Calculated properties

We ran hybrid DFT (HSE06) on the (100) surface plane of Ag4ZnIn2 in C2/m (5.8 Å thick film) (remark: doubtful: it includes the strain energy of another functional's geometry) and found that its γ_surf is 0.66 J/m^2.
We ran hybrid DFT (HSE06) on Ti3CrAl2C2 in P3m1 (remark: doubtful: the cell isn't fully relaxed) and found that its density of states within about 0.4 eV of the Fermi energy is 0.315 states/eV per atom.
When Te substituting for As (6-fold site) in Sr2CdAs2 in Cmc21 (1 in 12) is calculated with DFT (r2SCAN), the a is 4.513 Å, the lattice parameter b is 17.13 Å, the unit-cell parameter c is 7.658 Å, the mean dopant–neighbour distance over the 2 closest atoms is 2.947 Å and the relative change in volume per atom is 2.037 %.
We ran DFT (PBEsol) on the (100) surface plane of HgZnSe2 in Pna21 (7.2 Å thick film) and found that its electron affinity (EA) is 4.46 eV.
We ran r2SCAN+rVV10 on a sulfur-for-selenium substitution in K2HgSeTe in P21/m (substituted fraction x = 1/6) and found that its calculated largest eigenvalue gap in the neighborhood of the Fermi level is 1.064 eV and its calculated E_gap (HOMO-LUMO) is 1.064 eV.
When a neutral molybdenum-on-vanadium antisite (next to 4 Mo and 4 V) in V5Mo4 in I4/mmm (Mo-rich case, periodic cell with 27 atoms) is calculated with PET-OMat-S (machine-learned potential), the ΔEf is -0.32 eV.
We ran r2SCAN+SOC on the (001) surface plane of AgTeF6 in Fm-3m (8.6 Å thick film) and found that its workfunction is 6.55 eV.
We ran DFT-LDA on a (110) film of MgY2Sc (about 7 Å thick, with Ag for the outermost Mg) and found that its calculated E_gap is 0.00 eV.